{"formula": "MgZn2CdO4 (magnesium zinc cadmium oxide)", "sg": "Pm", "xc": "PBE", "remark": "doubtful: it includes the strain energy of another functional's geometry", "formation energy from the elements [eV/atom]": -1.56}
{"formula": "MnNiCo2Pd12", "sg": "I4/mmm", "xc": "SevenNet-l3i5 (machine-learned potential)", "K0 [GPa]": 158}
{"formula": "ordered AlP0.2As0.8(100) surface", "sg": "I-4m2", "case": "t_film = 6.0 Å", "xc": "PBEsol", "surface energy σ [J/m^2]": 0.90}
{"formula": "CuZrSiAs", "sg": "P4/nmm", "case": "neutral Cu on the Si site (Cu_{Si}), 32-atom supercell", "xc": "PBEsol", "density of states within about 0.4 eV of the Fermi energy [states/eV per atom]": 0.240}
{"formula": "CdSbS2Br", "sg": "C2/m", "case": "(010) surface, 5.9 Å film", "xc": "r²SCAN+D3(BJ)", "electron affinity χ [eV]": 4.67}
{"formula": "GeSi2C2Sn", "sg": "P3m1", "case": "Ga dopant on a Ge site (Ga_{Ge}), substituted fraction x = 1/4", "xc": "PBEsol", "remark": "doubtful: it includes the strain energy of another functional's geometry", "substitutional energy [eV]": 0.08}
{"formula": "YCoO3", "sg": "R-3c", "case": "(11-20) surface, 7.9 Å film", "xc": "PBE", "remark": "doubtful: it includes the strain energy of another functional's geometry", "surface energy σ [J/m^2]": 1.14}
{"formula": "ZrSnS4", "case": "(110) film, about 8 Å thick ({100} on the underlying cubic axes)", "xc": "PBE", "computed band gap [eV]": 0.93}